1. antimony trisulfide, 2D sheet: LAK ionization potential 5.64 eV
2. HfSSe, 2D sheet, +2% in-plane biaxial strain: r²SCAN+rVV10 (remark: doubtful) ionization potential 6.31 eV
3. Sb2Se2Te, sheet, +1.5% biaxial strain in its plane: PBE (remark: doubtful) ionization potential 5.61 eV
4. Ge2PBr, sheet, +2% biaxial strain in its plane: HSE03 ionization potential 5.68 eV
5. CrPS4, sheet, +1% biaxial strain in its plane: rVV10 ionization potential 5.83 eV
6. cadmium chloride, 2D sheet: PBEsol ionization potential 7.93 eV
7. Ga3Te2Se, 2D sheet, +3% in-plane biaxial strain: PBE0@PBE (remark: doubtful) ionization potential 6.04 eV
8. CaSn3O4, 2D sheet, +2% in-plane biaxial strain: r2SCAN (remark: doubtful) ionization potential 5.32 eV
9. GeSn2S3Se3, 2D sheet: LDA (remark: doubtful) ionization potential 6.35 eV
10. ScSbSeTe2, 2D sheet: PBE (remark: doubtful) ionization potential 4.37 eV
11. In2Ga4Se3S3, sheet, +6% uniaxial strain along a shortest lattice vector, other dimensions held: HSE06@PBE (remark: doubtful) ionization potential 6.33 eV
12. HfS2, sheet: PBE ionization potential 6.42 eV
13. CaPb3I8, 2D sheet: PBE ionization potential 6.48 eV
14. indium monosulfide, 2D sheet: LDA ionization potential 6.60 eV
15. BiSbSe3, 2D sheet, +4% in-plane biaxial strain: r2SCAN (remark: doubtful) ionization potential 6.07 eV
16. SnSSe, sheet: HSE06 (remark: doubtful) ionization potential 6.35 eV
17. BiGe2SbS5, sheet: HSEsol (remark: doubtful) ionization potential 5.95 eV
18. HfZrSe4, 2D sheet, -2.4% in-plane uniaxial strain perpendicular to the shortest lattice vector: PBE ionization potential 5.27 eV
19. Hf2ZrS2Se4, 2D sheet, +0.75% in-plane uniaxial strain perpendicular to the shortest lattice vector: LDA (remark: doubtful) ionization potential 5.94 eV
20. MoSSe, 2D sheet, uniaxially strained in-plane by +1.6%, normal to a shortest lattice vector, remaining dimensions unchanged: LDA (remark: doubtful) ionization potential 6.27 eV
21. GaSnSbS4, 2D sheet: PBEsol (remark: doubtful) ionization potential 5.09 eV
22. ZnHgBr4, 2D sheet, +2.4% in-plane biaxial strain: SCAN ionization potential 7.19 eV
23. GeSb2Se4, 2D sheet: rev-vdW-DF2 (remark: doubtful) ionization potential 5.05 eV
24. BiSb3S6, 2D sheet: r²SCAN+rVV10 ionization potential 6.01 eV
25. ZnLu2S4, 2D sheet: PBE (remark: doubtful: the smearing may have much effect on the result) ionization potential 6.30 eV
26. lead dioxide, 2D sheet: r2SCAN ionization potential 8.56 eV
27. Pt3TeSSe4, sheet, +0.8% uniaxial strain along a shortest lattice vector: PBEsol (remark: doubtful) ionization potential 5.73 eV
28. InSe, sheet, +1% biaxial strain in its plane: HSE06 (remark: doubtful: the step to a band edge, which was taken from another method's bands, may not hold here) ionization potential 6.35 eV
29. AlBP2, 2D sheet: revPBE+D3(BJ) ionization potential 5.10 eV
30. platinum diselenide, 2D sheet: revPBE ionization potential 5.65 eV
31. SnGeBi4Te8, 2D sheet, -1% uniaxial strain along the shortest lattice vector: PBEsol ionization potential 4.86 eV
32. In2SeS, 2D sheet: PBEsol (remark: doubtful) ionization potential 6.11 eV